DFT results

Task: estimate the DFT-r2SCAN result for a (103) slab of tetragonal Ag2 Au3 Zn3 [P4mm].
Answer: surface energy γ 0.94 J/m2

Task: estimate the DFT-r2SCAN result for a (130) slab of orthorhombic O1 Sn1 Ti3 [Cmcm].
Answer: surface energy γ 1.16 J/m2

Task: estimate the r²SCAN+rVV10 result for a (010) slab of monoclinic Cu1 Hg1 In1 Te3 [Cm].
Answer: surface energy γ 0.39 J/m2

Q: What does DFT-r2SCAN give for a (100) slab of tetragonal Al1 Cu1 Hg2 S4 [I-42m]?
A: The surface energy γ is 0.43 J/m2.

Task: estimate the r²SCAN+rVV10 result for a (010) slab of orthorhombic Al1 Mn4 V3 [Pmmm].
Answer: surface energy γ 2.44 J/m2

Q: What does r²SCAN+rVV10 give for a (31-2) slab of monoclinic Cl1 I3 Nb1 [C2/m] (remark: perhaps lowered by a distortion)?
A: The surface energy γ is 0.24 J/m2.

Task: estimate the DFT-r2SCAN result for a (230) slab of orthorhombic Hg1 Mg3 S4 [Pmn2<sub>1</sub>].
Answer: surface energy γ 0.50 J/m2

Task: estimate the DFT-r2SCAN result for the (10-11) surface of YAuS2 [P63/mmc].
Answer: surface energy γ 0.63 J/m2

Task: estimate the r²SCAN+rVV10 result for a (10-17) slab of rhombohedral Cd4 P3 Rb1 [R-3m].
Answer: surface energy γ 0.60 J/m2

Q: What does DFT-r2SCAN give for the (11-20) surface of Ba2BiIrO6 [R-3]?
A: The surface energy γ is 0.69 J/m2.

Q: What does r²SCAN+rVV10 give for a (10-2) slab of monoclinic Ge2 Se1 Te1 [Pm]?
A: The surface energy γ is 0.32 J/m2.

Task: estimate the DFT-r2SCAN result for a (20-1) slab of monoclinic Ba3 Br1 O2 [P2<sub>1</sub>/m] (remark: perhaps lowered by a distortion).
Answer: surface energy γ 0.34 J/m2

Q: What does DFT-r2SCAN give for a (11-21) slab of hexagonal Cu1 Ge1 Sc1 [P-62m]?
A: The surface energy γ is 1.48 J/m2.

Task: estimate the DFT-r2SCAN result for a (105) slab of tetragonal Ir3 Ti4 [I4/mmm].
Answer: surface energy γ 2.02 J/m2

Task: estimate the r²SCAN+rVV10 result for a (100) slab of cubic Cd1 In2 S2 Se2 [F-43m].
Answer: surface energy γ 0.53 J/m2

Q: What does DFT-r2SCAN give for a (20-21) slab of hcp Co [P6<sub>3</sub>/mmc]?
A: The surface energy γ is 2.53 J/m2.
As measured, Co (β (HCP), P63/mmc) has a mean surface energy of 2.1 J/m².

Q: What does DFT-r2SCAN give for a (110) slab of monoclinic Nb7 Ta3 [C2/m]?
A: The surface energy γ is 2.54 J/m2.

Task: estimate the DFT-r2SCAN result for a (2-1-13) slab of rhombohedral Ca3 N3 Sn1 [R-3].
Answer: surface energy γ 0.84 J/m2

Q: What does DFT-r2SCAN give for a (114) slab of orthorhombic Ge4 La1 Y2 [Immm]?
A: The surface energy γ is 0.87 J/m2.

Q: What does DFT-r2SCAN give for the (110) surface of BeSiAsP [I212121]?
A: The surface energy γ is 1.09 J/m2.

Q: What does DFT-r2SCAN give for the (20-21) surface of SmAg2Zn3 [P6/mmm]?
A: The surface energy γ is 1.20 J/m2.

Q: What does DFT-r2SCAN give for a (01-12) slab of rhombohedral Co2 Fe1 Sc1 [R-3m]?
A: The surface energy γ is 2.28 J/m2.

Q: What does r²SCAN+rVV10 give for a (11-1) slab of monoclinic Ag1 Hg2 In1 Se4 [Cm]?
A: The surface energy γ is 0.32 J/m2.

Q: What does DFT-r2SCAN give for a (100) slab of tetragonal Ba1 O12 Sr3 Ti4 [I4mm]?
A: The surface energy γ is 1.30 J/m2.

Task: estimate the r²SCAN+rVV10 result for a (100) slab of rock-salt PbPo.
Answer: surface energy γ 0.33 J/m2

Task: estimate the DFT-r2SCAN result for a (001) slab of tetragonal As3 Cd4 Cs1 [P4/mmm] (remark: may be polar).
Answer: surface energy γ 0.47 J/m2

Q: What does DFT-r2SCAN give for a (011) slab of monoclinic La<sub>2</sub>SiO<sub>5</sub>?
A: The surface energy γ is 0.94 J/m2.

Task: estimate the DFT-r2SCAN result for the (211) surface of CaPd8 [I4/mmm].
Answer: surface energy γ 1.45 J/m2

Q: What does DFT-r2SCAN give for the (10-10) surface of BaTaSe3 [P63/mmc]?
A: The surface energy γ is 0.23 J/m2.

Task: estimate the DFT-r2SCAN result for the (201) surface of Ba2Cu2O3 [C2/m].
Answer: surface energy γ 0.61 J/m2

Task: estimate the DFT-r2SCAN result for a (11-1) slab of monoclinic Mo2 V1 W2 [C2/m].
Answer: surface energy γ 3.64 J/m2

Q: What does DFT-r2SCAN give for a (111) slab of tetragonal Ga1 Hf4 Si1 [P4/mcc]?
A: The surface energy γ is 2.24 J/m2.